Relaxed structures from a DFT study of the reaction Ta-O-H* + SiCl4 → Ta-O-SiCl3* + HCl (next cycle's ligand exchange; following O-H* + TaCl5 → O-TaCl4* + HCl and then O-TaCl4* + H2O → O-TaCl3(OH)* + HCl and then O-TaCl3(OH)* + H2O → O-TaCl2(OH)2* + HCl and then O-TaCl2(OH)2* + H2O → O-TaCl(OH)3* + HCl and then O-TaCl(OH)3* + H2O → O-Ta(OH)4* + HCl; the grafted Ta is bonded to one O and one OH of the surface) on α-cristobalite SiO2(101) with 4.9 single silanols per nm²

They can include metastable forms, forms that only their symmetry keeps from distorting, and reference structures, such as a clean host or a free molecule. Many lattices were held, and may come from another functional. Learned potentials proposed many of the starting structures, and made any amorphous part.

A slab (4 Cl, 19 H, 68 O, 33 Si and 1 Ta atoms), relaxed in r2SCAN+rVV10 with the first 40 atoms held:
125
Lattice="12.8567 0 0 -2.0524 12.6918 0 0 0 27.5" pbc="T T F"
H 7.08 2.814 6
H 3.353 5.987 6
H -0.375 9.16 6
H 8.755 12.333 6
H 1.73 0.184 6.474
H 10.859 3.357 6.474
H 7.132 6.53 6.474
H 3.405 9.703 6.474
O 5.86 1.102 7.332
O 2.133 4.275 7.332
O 11.262 7.448 7.332
O 7.535 10.621 7.332
Si 6.589 2.542 7.355
Si 2.862 5.715 7.355
Si -0.866 8.888 7.355
Si 8.264 12.061 7.355
Si 2.254 0.295 7.843
O 9.267 0.518 7.773
Si 11.383 3.467 7.843
O 5.539 3.691 7.773
Si 7.656 6.64 7.843
O 1.812 6.864 7.773
Si 3.929 9.813 7.843
O 10.941 10.037 7.773
O 0 2.816 7.898
O 9.129 5.989 7.898
O 5.402 9.162 7.898
O 1.675 12.335 7.898
Si 5.232 0.017 8.345
O 2.383 1.84 8.29
Si 1.505 3.19 8.345
O 11.512 5.013 8.29
Si 10.634 6.363 8.345
O 7.785 8.186 8.29
Si 6.907 9.536 8.345
O 4.058 11.358 8.29
O 7.806 2.577 8.414
O 4.078 5.75 8.414
O 0.351 8.923 8.414
O 9.481 12.096 8.414
Si 9.108 1.721 8.854
O 10.407 2.679 8.864
Si 5.378 4.89 8.851
O 6.678 5.851 8.864
Si 1.652 8.063 8.852
O 2.953 9.022 8.866
Si 10.783 11.237 8.858
O -0.774 12.196 8.865
O 5.213 0.674 9.815
O 1.518 3.859 9.811
O 10.665 7.018 9.816
O 6.887 10.188 9.823
O 5.197 4.291 10.341
O 1.475 7.458 10.34
O 8.946 1.155 10.363
O 10.609 10.66 10.36
O 0.05 2.232 11.239
O 9.126 5.431 11.233
Si 9.954 6.824 11.243
Si 4.533 0.501 11.266
Si 0.836 3.65 11.253
O 5.398 8.614 11.309
Si 6.215 10.012 11.276
O 1.681 11.788 11.309
O 8.965 8.069 11.522
O 3.547 1.736 11.582
O -0.185 4.867 11.565
O 5.226 11.25 11.599
Si 9.413 1.433 11.893
Si 5.649 4.555 11.874
Si 1.913 7.731 11.877
Si 11.065 10.905 11.902
O 10.87 0.829 12.215
O 9.518 3.01 12.213
O 7.118 3.958 12.177
O 5.776 6.142 12.155
O 3.375 7.117 12.197
O 2.041 9.31 12.154
O -0.331 10.298 12.207
O -1.684 12.482 12.222
O 5.737 0.553 12.347
Si 12.434 1.185 12.391
O 1.987 3.697 12.385
Si 8.662 4.37 12.374
O 11.094 6.83 12.392
Si 4.927 7.49 12.38
O 7.396 10.034 12.381
Si 1.229 10.682 12.414
Si -0.426 5.976 12.724
Si 8.711 9.15 12.704
Si 5.003 12.405 12.711
Si 3.305 2.829 12.766
O 4.585 3.826 12.846
O 0.832 6.987 12.827
O 9.983 10.141 12.846
O 8.338 0.682 12.852
O -0.118 1.854 13.844
O 8.919 5.039 13.839
O 5.203 8.048 13.895
O 1.599 11.238 13.876
H 0.82 1.867 14.109
H 9.837 5.009 14.15
O -0.781 5.246 14.139
H 6.137 8.156 14.139
O 8.308 8.359 14.074
O 2.928 2.13 14.168
O 4.688 11.679 14.151
H -0.333 4.416 14.342
H 8.741 7.516 14.257
H 3.56 1.504 14.621
H 4.029 8.952 14.826
H 5.178 11.908 14.958
O 3.326 9.47 15.265
O 4.575 0.498 15.425
Ta 2.673 11.207 15.502
Cl 11.43 8.593 15.69
Cl -1.597 11.903 15.662
H 5.184 0.98 15.994
Si 10.722 10.222 16.647
O 4.19 11.711 16.691
Cl 8.704 10.155 16.774
O 1.369 10.792 16.792
H 4.577 11 17.211
H 0.855 11.429 17.296
Cl -1.394 10.286 18.536

A slab (4 Cl, 19 H, 68 O, 33 Si and 1 Ta atoms), relaxed in r2SCAN+rVV10 with the first 40 atoms held:
125
Lattice="12.8567 0 0 -2.0524 12.6918 0 0 0 27.5" pbc="T T F"
H 7.08 2.814 6
H 3.353 5.987 6
H -0.375 9.16 6
H 8.755 12.333 6
H 1.73 0.184 6.474
H 10.859 3.357 6.474
H 7.132 6.53 6.474
H 3.405 9.703 6.474
O 5.86 1.102 7.332
O 2.133 4.275 7.332
O 11.262 7.448 7.332
O 7.535 10.621 7.332
Si 6.589 2.542 7.355
Si 2.862 5.715 7.355
Si -0.866 8.888 7.355
Si 8.264 12.061 7.355
Si 2.254 0.295 7.843
O 9.267 0.518 7.773
Si 11.383 3.467 7.843
O 5.539 3.691 7.773
Si 7.656 6.64 7.843
O 1.812 6.864 7.773
Si 3.929 9.813 7.843
O 10.941 10.037 7.773
O 0 2.816 7.898
O 9.129 5.989 7.898
O 5.402 9.162 7.898
O 1.675 12.335 7.898
Si 5.232 0.017 8.345
O 2.383 1.84 8.29
Si 1.505 3.19 8.345
O 11.512 5.013 8.29
Si 10.634 6.363 8.345
O 7.785 8.186 8.29
Si 6.907 9.536 8.345
O 4.058 11.358 8.29
O 7.806 2.577 8.414
O 4.078 5.75 8.414
O 0.351 8.923 8.414
O 9.481 12.096 8.414
Si 9.107 1.721 8.851
O 10.408 2.677 8.865
Si 5.378 4.89 8.852
O 6.678 5.85 8.865
Si 1.652 8.063 8.852
O 2.953 9.022 8.866
Si 10.784 11.237 8.855
O -0.775 12.197 8.865
O 5.213 0.67 9.817
O 1.525 3.852 9.814
O 10.652 7.021 9.818
O 6.896 10.185 9.825
O 5.195 4.291 10.342
O 1.477 7.456 10.34
O 8.932 1.153 10.357
O 10.617 10.649 10.352
O 0.069 2.22 11.248
O 9.147 5.404 11.229
Si 4.546 0.49 11.272
Si 0.851 3.64 11.258
Si 9.96 6.806 11.254
O 5.42 8.592 11.302
Si 6.229 9.996 11.279
O 1.705 11.77 11.322
O 3.553 1.717 11.596
O -0.175 4.851 11.567
O 8.956 8.03 11.576
O 5.232 11.227 11.607
Si 9.418 1.416 11.881
Si 5.658 4.539 11.874
Si 1.926 7.714 11.876
Si 11.083 10.891 11.889
O 10.878 0.803 12.163
O 9.529 2.988 12.22
O 7.128 3.935 12.158
O 5.792 6.124 12.167
O 3.391 7.098 12.182
O 2.059 9.29 12.166
O -0.313 10.284 12.196
O -1.667 12.467 12.212
O 5.754 0.543 12.347
Si 12.437 1.161 12.38
O 2 3.686 12.391
Si 8.67 4.347 12.369
O 11.111 6.814 12.392
Si 4.941 7.473 12.375
O 7.408 10.019 12.387
Si 1.246 10.662 12.42
Si -0.412 5.959 12.729
Si 8.726 9.146 12.731
Si 5.014 12.385 12.715
O 8.354 0.658 12.847
Si 3.314 2.814 12.778
O 4.599 3.807 12.849
O 0.851 6.965 12.828
O 10.005 10.128 12.832
O 8.914 5.02 13.834
O -0.155 1.803 13.854
O 5.209 8.041 13.888
O 1.597 11.208 13.892
H 0.774 1.797 14.147
H 9.83 4.996 14.148
O -0.767 5.225 14.141
H 6.138 8.168 14.138
O 8.355 8.415 14.143
O 2.936 2.121 14.181
O 4.699 11.661 14.153
H -0.321 4.394 14.34
H 8.749 7.551 14.314
H 3.558 1.485 14.633
H 4.048 8.93 14.829
H 5.162 11.904 14.972
Cl 8.177 12.044 15.154
O 3.347 9.441 15.279
O 4.552 0.459 15.444
Ta 2.676 11.169 15.52
Cl -1.428 11.621 15.563
H 5.14 0.941 16.036
Si 9.692 12.102 16.487
O 4.201 11.688 16.688
O 1.383 10.728 16.809
H 0.671 11.302 17.107
H 4.616 10.979 17.188
Cl 11.905 1.258 17.284
Cl 9.335 10.764 17.962

A slab (4 Cl, 19 H, 68 O, 33 Si and 1 Ta atoms), relaxed in r2SCAN+rVV10 with the first 40 atoms held:
125
Lattice="12.8567 0 0 -2.0524 12.6918 0 0 0 27.5" pbc="T T F"
H 7.08 2.814 6
H 3.353 5.987 6
H -0.375 9.16 6
H 8.755 12.333 6
H 1.73 0.184 6.474
H 10.859 3.357 6.474
H 7.132 6.53 6.474
H 3.405 9.703 6.474
O 5.86 1.102 7.332
O 2.133 4.275 7.332
O 11.262 7.448 7.332
O 7.535 10.621 7.332
Si 6.589 2.542 7.355
Si 2.862 5.715 7.355
Si -0.866 8.888 7.355
Si 8.264 12.061 7.355
Si 2.254 0.294 7.843
O 9.266 0.518 7.774
Si 11.383 3.467 7.843
O 5.539 3.691 7.774
Si 7.656 6.64 7.843
O 1.812 6.864 7.774
Si 3.929 9.813 7.843
O 10.942 10.037 7.774
O 0 2.816 7.898
O 9.129 5.989 7.898
O 5.402 9.162 7.898
O 1.675 12.335 7.898
Si 5.232 0.017 8.345
O 2.383 1.84 8.29
Si 1.505 3.19 8.345
O 11.512 5.013 8.29
Si 10.634 6.363 8.345
O 7.785 8.186 8.29
Si 6.907 9.536 8.345
O 4.058 11.358 8.29
O 7.806 2.577 8.414
O 4.078 5.75 8.414
O 0.351 8.923 8.414
O 9.48 12.096 8.414
Si 1.653 8.064 8.848
Si 9.107 1.72 8.855
O 10.408 2.677 8.866
Si 5.377 4.89 8.852
O 6.678 5.85 8.865
O 2.954 9.023 8.867
Si 10.783 11.238 8.857
O -0.774 12.196 8.866
O 5.217 0.678 9.814
O 1.532 3.849 9.813
O 10.654 7.009 9.825
O 6.899 10.178 9.828
O 5.19 4.3 10.345
O 1.471 7.455 10.332
O 8.938 1.15 10.362
O 10.605 10.663 10.359
O 0.076 2.195 11.235
Si 0.849 3.62 11.25
O 9.138 5.395 11.236
Si 4.552 0.483 11.27
Si 9.96 6.791 11.26
O 5.428 8.584 11.314
Si 6.237 9.987 11.284
O 1.713 11.759 11.29
O -0.189 4.825 11.548
O 3.557 1.706 11.608
O 8.968 8.024 11.581
O 5.237 11.215 11.609
Si 9.418 1.404 11.891
Si 5.652 4.542 11.879
Si 1.921 7.708 11.866
Si 11.081 10.89 11.896
O 10.882 0.8 12.181
O 9.522 2.978 12.231
O 7.118 3.927 12.157
O 5.789 6.122 12.19
O 3.384 7.086 12.166
O 2.056 9.281 12.172
O -0.311 10.276 12.17
O -1.664 12.46 12.249
O 5.758 0.526 12.346
Si 12.441 1.159 12.39
O 1.995 3.679 12.385
Si 8.66 4.336 12.373
O 11.105 6.78 12.406
Si 4.93 7.471 12.383
O 7.418 10.012 12.39
Si 1.246 10.662 12.397
Si -0.41 5.926 12.717
Si 8.734 9.137 12.737
Si 5.016 12.369 12.722
Si 3.31 2.812 12.781
O 0.841 6.948 12.801
O 10.014 10.119 12.846
O 8.357 0.641 12.856
O 4.589 3.812 12.852
O -0.146 1.843 13.844
O 8.895 5.004 13.843
O 5.154 8.043 13.902
O 1.588 11.238 13.857
O -0.71 5.173 14.133
O 8.357 8.404 14.146
H 0.774 1.812 14.158
O 2.932 2.135 14.191
H 9.804 4.96 14.175
H 6.076 8.178 14.171
O 4.693 11.634 14.154
H -0.341 4.288 14.252
H 8.76 7.546 14.324
H 3.564 1.512 14.644
H 3.93 8.936 14.839
H 5.157 11.873 14.973
O 3.226 9.452 15.277
O 4.604 0.502 15.412
Cl 2.561 5.94 15.409
Ta 2.617 11.217 15.512
Cl -0.046 7.999 15.822
H 5.198 0.969 16.009
Si 1.214 6.673 16.712
O 4.146 11.653 16.704
O 1.26 10.908 16.77
H 0.848 10.047 16.911
H 4.524 10.924 17.204
Cl 0.129 5.158 17.495
Cl 2.168 7.645 18.212

A slab (3 Cl, 18 H, 68 O, 33 Si and 1 Ta atoms), relaxed in r2SCAN+rVV10 with the first 40 atoms held:
123
Lattice="12.8567 0 0 -2.0524 12.6918 0 0 0 27.5" pbc="T T F"
H 7.08 2.814 6
H 3.353 5.987 6
H -0.375 9.16 6
H 8.755 12.333 6
H 1.73 0.184 6.474
H 10.859 3.357 6.474
H 7.132 6.53 6.474
H 3.405 9.703 6.474
O 5.86 1.102 7.332
O 2.133 4.275 7.332
O 11.262 7.448 7.332
O 7.535 10.621 7.332
Si 6.589 2.542 7.355
Si 2.862 5.715 7.355
Si -0.866 8.888 7.355
Si 8.264 12.061 7.355
Si 2.254 0.295 7.843
O 9.267 0.518 7.773
Si 11.383 3.467 7.843
O 5.539 3.691 7.773
Si 7.656 6.64 7.843
O 1.812 6.864 7.773
Si 3.929 9.813 7.843
O 10.941 10.037 7.773
O 0 2.816 7.898
O 9.129 5.989 7.898
O 5.402 9.162 7.898
O 1.675 12.335 7.898
Si 5.232 0.017 8.345
O 2.383 1.84 8.29
Si 1.505 3.19 8.345
O 11.512 5.013 8.29
Si 10.634 6.363 8.345
O 7.785 8.186 8.29
Si 6.907 9.536 8.345
O 4.058 11.358 8.29
O 7.806 2.577 8.414
O 4.078 5.75 8.414
O 0.351 8.923 8.414
O 9.481 12.096 8.414
Si 9.107 1.721 8.853
O 10.408 2.677 8.866
Si 5.378 4.89 8.851
O 6.678 5.851 8.865
Si 1.652 8.062 8.851
O 2.953 9.022 8.866
Si 10.783 11.237 8.856
O -0.774 12.195 8.865
O 5.227 0.687 9.81
O 1.524 3.851 9.813
O 10.65 7.014 9.821
O 6.89 10.185 9.827
O 5.197 4.289 10.34
O 1.477 7.446 10.334
O 8.936 1.147 10.359
O 10.604 10.658 10.355
O 0.062 2.208 11.235
O 9.154 5.396 11.242
O 1.709 11.752 11.241
Si 4.541 0.478 11.253
Si 0.845 3.628 11.253
Si 9.966 6.798 11.261
O 5.438 8.571 11.299
Si 6.238 9.979 11.285
O 3.545 1.695 11.599
O -0.183 4.837 11.566
O 8.966 8.025 11.585
O 5.226 11.192 11.641
Si 9.419 1.402 11.887
Si 5.66 4.527 11.875
Si 1.928 7.703 11.87
Si 11.081 10.895 11.89
O 2.057 9.282 12.15
O 10.878 0.791 12.18
O 9.527 2.973 12.228
O 7.131 3.923 12.156
O 5.793 6.108 12.181
O 3.395 7.094 12.176
O -0.309 10.285 12.16
O -1.662 12.469 12.224
O 5.737 0.507 12.346
Si 12.438 1.161 12.383
O 1.999 3.675 12.381
Si 8.672 4.336 12.376
O 11.12 6.808 12.396
Si 4.946 7.461 12.375
O 7.417 10.01 12.391
Si 1.25 10.664 12.359
Si -0.408 5.945 12.729
Si 8.738 9.142 12.739
Si 5.006 12.374 12.721
O 8.35 0.639 12.849
Si 3.309 2.802 12.774
O 4.6 3.787 12.842
O 0.861 6.946 12.821
O 10.013 10.129 12.84
O -0.15 1.831 13.843
O 8.912 4.998 13.846
O 1.629 11.267 13.802
O 5.206 8.039 13.887
O -0.756 5.213 14.142
H 6.136 8.14 14.149
H 0.771 1.8 14.154
O 2.928 2.122 14.181
H 9.827 4.974 14.165
O 8.355 8.419 14.151
O 4.679 11.705 14.199
H -0.333 4.365 14.326
H 8.809 7.597 14.374
H 3.556 1.5 14.638
H 4.015 8.947 14.776
H 5.282 11.874 14.934
O 3.301 9.473 15.187
O 4.591 0.491 15.426
Cl -0.62 8.676 15.409
Ta 2.65 11.206 15.46
Cl -1.497 11.842 15.714
H 5.151 0.959 16.055
Si -0.389 10.352 16.528
O 1.159 10.78 16.568
O 3.999 11.591 16.832
H 4.421 10.854 17.284
Cl -1.024 9.993 18.413

A slab (3 Cl, 18 H, 68 O, 33 Si and 1 Ta atoms), relaxed in r2SCAN+rVV10 with the first 40 atoms held:
123
Lattice="12.8567 0 0 -2.0524 12.6918 0 0 0 27.5" pbc="T T F"
H 7.08 2.814 6
H 3.353 5.987 6
H -0.375 9.16 6
H 8.755 12.333 6
H 1.73 0.184 6.474
H 10.859 3.357 6.474
H 7.132 6.53 6.474
H 3.405 9.703 6.474
O 5.86 1.102 7.332
O 2.133 4.275 7.332
O 11.262 7.448 7.332
O 7.535 10.621 7.332
Si 6.589 2.542 7.355
Si 2.862 5.715 7.355
Si -0.866 8.888 7.355
Si 8.264 12.061 7.355
Si 2.254 0.295 7.843
O 9.267 0.518 7.773
Si 11.383 3.467 7.843
O 5.539 3.691 7.773
Si 7.656 6.64 7.843
O 1.812 6.864 7.773
Si 3.929 9.813 7.843
O 10.941 10.037 7.773
O 0 2.816 7.898
O 9.129 5.989 7.898
O 5.402 9.162 7.898
O 1.675 12.335 7.898
Si 5.232 0.017 8.345
O 2.383 1.84 8.29
Si 1.505 3.19 8.345
O 11.512 5.013 8.29
Si 10.634 6.363 8.345
O 7.785 8.186 8.29
Si 6.907 9.536 8.345
O 4.058 11.358 8.29
O 7.806 2.577 8.414
O 4.078 5.75 8.414
O 0.351 8.923 8.414
O 9.481 12.096 8.414
Si 9.107 1.72 8.853
O 10.407 2.678 8.865
Si 5.378 4.89 8.852
O 6.678 5.851 8.865
Si 1.652 8.062 8.851
O 2.952 9.022 8.866
Si 10.783 11.238 8.854
O -0.775 12.196 8.864
O 5.23 0.688 9.81
O 1.522 3.853 9.812
O 10.644 7.012 9.823
O 6.89 10.186 9.827
O 5.196 4.289 10.341
O 1.478 7.446 10.334
O 8.939 1.137 10.355
O 10.609 10.653 10.351
O 0.056 2.22 11.24
O 1.714 11.754 11.242
Si 4.546 0.48 11.253
Si 0.846 3.635 11.255
O 9.153 5.402 11.26
Si 9.966 6.803 11.268
O 5.445 8.568 11.301
Si 6.239 9.978 11.286
O 3.548 1.697 11.597
O -0.175 4.848 11.57
O 8.972 8.033 11.597
O 5.224 11.189 11.644
Si 9.426 1.395 11.882
Si 5.665 4.522 11.874
Si 1.936 7.705 11.867
Si 11.092 10.9 11.881
O 7.134 3.913 12.149
O 2.07 9.284 12.143
O 10.885 0.782 12.178
O 9.535 2.968 12.211
O 5.801 6.104 12.182
O 3.401 7.091 12.171
O -0.301 10.283 12.156
O -1.646 12.475 12.202
O 5.742 0.51 12.345
Si 12.444 1.16 12.381
O 2.003 3.678 12.381
Si 8.675 4.325 12.38
O 11.126 6.818 12.398
Si 4.953 7.456 12.374
O 7.418 10.014 12.391
Si 1.257 10.662 12.356
Si -0.401 5.956 12.733
Si 8.746 9.159 12.743
Si 5.009 12.374 12.721
O 8.356 0.635 12.846
Si 3.312 2.803 12.773
O 4.604 3.786 12.843
O 0.869 6.955 12.824
O 10.022 10.145 12.836
O -0.14 1.813 13.846
O 1.635 11.259 13.803
O 8.909 4.957 13.861
O 5.207 8.033 13.887
H 0.783 1.789 14.15
O -0.751 5.233 14.15
O 2.928 2.121 14.179
H 9.825 4.944 14.177
H 6.135 8.125 14.158
O 8.369 8.464 14.169
O 4.678 11.712 14.202
H -0.291 4.413 14.365
H 8.907 7.725 14.472
H 3.553 1.495 14.636
H 4.025 8.946 14.778
H 5.284 11.875 14.935
O 3.315 9.474 15.196
O 4.577 0.487 15.427
Cl -0.614 8.659 15.391
Ta 2.651 11.202 15.462
Cl -1.489 11.827 15.677
H 5.128 0.96 16.059
Si -0.391 10.338 16.507
O 1.157 10.763 16.563
O 3.993 11.599 16.837
H 4.42 10.869 17.295
Cl -1.054 9.983 18.385

A slab (3 Cl, 18 H, 68 O, 33 Si and 1 Ta atoms), relaxed in r2SCAN+rVV10 with the first 40 atoms held:
123
Lattice="12.8567 0 0 -2.0524 12.6918 0 0 0 27.5" pbc="T T F"
H 7.08 2.814 6
H 3.353 5.987 6
H -0.375 9.16 6
H 8.755 12.333 6
H 1.73 0.184 6.474
H 10.859 3.357 6.474
H 7.132 6.53 6.474
H 3.405 9.703 6.474
O 5.86 1.102 7.332
O 2.133 4.275 7.332
O 11.262 7.448 7.332
O 7.535 10.621 7.332
Si 6.589 2.542 7.355
Si 2.862 5.715 7.355
Si -0.866 8.888 7.355
Si 8.264 12.061 7.355
Si 2.254 0.295 7.843
O 9.267 0.518 7.773
Si 11.383 3.467 7.843
O 5.539 3.691 7.773
Si 7.656 6.64 7.843
O 1.812 6.864 7.773
Si 3.929 9.813 7.843
O 10.941 10.037 7.773
O 0 2.816 7.898
O 9.129 5.989 7.898
O 5.402 9.162 7.898
O 1.675 12.335 7.898
Si 5.232 0.017 8.345
O 2.383 1.84 8.29
Si 1.505 3.19 8.345
O 11.512 5.013 8.29
Si 10.634 6.363 8.345
O 7.785 8.186 8.29
Si 6.907 9.536 8.345
O 4.058 11.358 8.29
O 7.806 2.577 8.414
O 4.078 5.75 8.414
O 0.351 8.923 8.414
O 9.481 12.096 8.414
Si 9.108 1.72 8.851
O 10.407 2.678 8.865
Si 5.378 4.89 8.851
O 6.677 5.851 8.866
Si 1.652 8.063 8.851
O 2.954 9.022 8.866
Si 10.783 11.238 8.854
O -0.774 12.196 8.864
O 5.231 0.677 9.817
O 1.523 3.858 9.809
O 10.642 7.011 9.824
O 6.898 10.184 9.828
O 5.194 4.287 10.34
O 1.477 7.453 10.337
O 10.602 10.655 10.35
O 8.939 1.132 10.35
O 0.06 2.218 11.23
Si 0.844 3.636 11.249
Si 4.545 0.47 11.261
O 9.148 5.405 11.264
Si 9.964 6.804 11.27
O 5.445 8.562 11.289
Si 6.243 9.971 11.283
O 1.714 11.745 11.256
O 3.549 1.691 11.598
O -0.182 4.846 11.565
O 8.972 8.035 11.6
O 5.233 11.185 11.642
Si 9.43 1.393 11.874
Si 5.662 4.517 11.874
Si 1.932 7.709 11.872
Si 11.09 10.901 11.88
O -0.309 10.274 12.148
O 10.888 0.782 12.172
O 9.535 2.966 12.2
O 7.131 3.908 12.15
O 5.797 6.098 12.183
O 3.4 7.095 12.168
O 2.062 9.285 12.163
O -1.643 12.476 12.199
O 5.74 0.503 12.361
Si 12.446 1.161 12.374
O 2.004 3.684 12.371
Si 8.673 4.321 12.38
O 11.124 6.816 12.4
Si 4.953 7.454 12.366
O 7.41 10.004 12.402
Si 1.245 10.662 12.379
Si -0.404 5.951 12.731
Si 8.747 9.16 12.748
Si 5.013 12.371 12.716
O 8.361 0.63 12.836
Si 3.305 2.801 12.768
O 4.602 3.778 12.843
O 0.868 6.947 12.823
O 10.015 10.154 12.836
O -0.14 1.823 13.835
O 1.595 11.269 13.822
O 8.906 4.941 13.865
O 5.216 8.039 13.876
H 0.784 1.799 14.14
O -0.755 5.222 14.144
O 2.907 2.123 14.172
H 9.823 4.942 14.175
H 6.141 8.077 14.168
O 8.374 8.469 14.178
O 4.678 11.74 14.213
H -0.306 4.393 14.349
H 8.948 7.774 14.515
H 3.524 1.477 14.614
H 4.031 8.954 14.728
H 5.408 11.396 14.742
O 3.332 9.505 15.134
O 4.597 0.504 15.364
Cl -0.62 8.695 15.375
Ta 2.667 11.211 15.466
H 5.319 1.055 15.675
Cl -1.523 11.856 15.675
Si -0.402 10.377 16.493
O 1.14 10.816 16.543
O 3.928 11.471 16.91
H 4.008 12.224 17.499
Cl -1.049 10.015 18.375

A slab (3 Cl, 18 H, 68 O, 33 Si and 1 Ta atoms), relaxed in r2SCAN+rVV10 with the first 40 atoms held:
123
Lattice="12.8567 0 0 -2.0524 12.6918 0 0 0 27.5" pbc="T T F"
H 7.08 2.814 6
H 3.353 5.987 6
H -0.375 9.16 6
H 8.755 12.333 6
H 1.73 0.184 6.474
H 10.859 3.357 6.474
H 7.132 6.53 6.474
H 3.405 9.703 6.474
O 5.86 1.102 7.332
O 2.133 4.275 7.332
O 11.262 7.448 7.332
O 7.535 10.621 7.332
Si 6.589 2.542 7.355
Si 2.862 5.715 7.355
Si -0.866 8.888 7.355
Si 8.264 12.061 7.355
Si 2.254 0.294 7.843
O 9.266 0.518 7.774
Si 11.383 3.467 7.843
O 5.539 3.691 7.774
Si 7.656 6.64 7.843
O 1.812 6.864 7.774
Si 3.929 9.813 7.843
O 10.942 10.037 7.774
O 0 2.816 7.898
O 9.129 5.989 7.898
O 5.402 9.162 7.898
O 1.675 12.335 7.898
Si 5.232 0.017 8.345
O 2.383 1.84 8.29
Si 1.505 3.19 8.345
O 11.512 5.013 8.29
Si 10.634 6.363 8.345
O 7.785 8.186 8.29
Si 6.907 9.536 8.345
O 4.058 11.358 8.29
O 7.806 2.577 8.414
O 4.078 5.75 8.414
O 0.351 8.923 8.414
O 9.48 12.096 8.414
Si 9.107 1.719 8.853
O 10.407 2.677 8.866
Si 5.378 4.89 8.852
O 6.678 5.851 8.866
Si 1.652 8.063 8.851
O 2.953 9.022 8.867
Si 10.783 11.238 8.854
O -0.775 12.196 8.865
O 5.23 0.69 9.808
O 1.523 3.853 9.813
O 10.645 7.012 9.824
O 6.893 10.186 9.827
O 5.194 4.289 10.34
O 1.477 7.45 10.335
O 8.938 1.135 10.355
O 10.609 10.655 10.352
O 0.054 2.223 11.243
O 1.716 11.756 11.24
Si 4.547 0.482 11.252
Si 0.847 3.637 11.256
O 9.152 5.408 11.264
Si 9.968 6.807 11.27
O 5.448 8.57 11.303
Si 6.243 9.98 11.286
O 3.549 1.698 11.598
O -0.172 4.853 11.571
O 8.977 8.04 11.597
O 5.228 11.192 11.642
Si 9.427 1.397 11.88
Si 5.664 4.523 11.873
Si 1.937 7.71 11.867
Si -1.763 10.902 11.882
O 7.133 3.913 12.148
O 2.072 9.288 12.146
O 10.884 0.783 12.178
O 9.535 2.97 12.204
O 5.8 6.104 12.18
O 3.402 7.094 12.167
O -0.299 10.286 12.157
O -1.644 12.478 12.201
O 5.744 0.513 12.343
Si 12.442 1.161 12.382
O 2.003 3.678 12.382
Si 8.674 4.326 12.38
O 11.127 6.819 12.401
Si 4.953 7.457 12.374
O 7.421 10.016 12.393
Si 1.259 10.667 12.357
Si -0.398 5.96 12.735
Si 8.75 9.163 12.745
Si 5.011 12.377 12.719
O 8.357 0.639 12.847
Si 3.312 2.803 12.774
O 4.603 3.788 12.843
O 0.871 6.96 12.826
O 10.025 10.149 12.839
O -0.145 1.807 13.85
O 1.637 11.269 13.802
O 8.903 4.948 13.865
O 5.204 8.031 13.889
H 0.778 1.783 14.155
O 2.931 2.123 14.181
H 9.819 4.941 14.182
O -0.745 5.237 14.153
H 6.131 8.121 14.162
O 8.369 8.465 14.169
O 4.682 11.712 14.199
H -0.279 4.423 14.373
H 8.924 7.745 14.487
H 3.561 1.502 14.638
H 4.022 8.948 14.775
H 5.285 11.884 14.933
O 3.314 9.478 15.193
O 4.593 0.495 15.426
Cl -0.597 8.651 15.432
Ta 2.658 11.21 15.458
Cl -1.502 11.811 15.73
H 5.154 0.966 16.051
Si -0.374 10.336 16.541
O 1.17 10.779 16.569
O 4.008 11.6 16.83
H 4.434 10.865 17.28
Cl -0.993 9.976 18.433
